Simulation summary

According to DFT (LDA), the hafnium titanium silicide HfTiSi₄ (C2/m) has a mean distance from the Hf site to its 10 nearest neighbours of 2.714 Å.
At the DFT-PBEsol level, HfNiGe₂Si₂ (C2) shows a mean distance from the Hf site to its 10 nearest neighbours of 2.737 Å.
According to DFT-r2SCAN, W2MoHfSi5 (Cm) has a mean distance from the Hf site to its 10 nearest neighbours of 2.765 Å.
According to DFT-r2SCAN, HfTi3Ge4Si4 (C2) has a mean distance from the Hf site to its 10 nearest neighbours of 2.774 Å.
According to DFT-PBEsol, HfGeSi (C2/c) has a mean distance from the Hf site to its 10 nearest neighbours of 2.826 Å.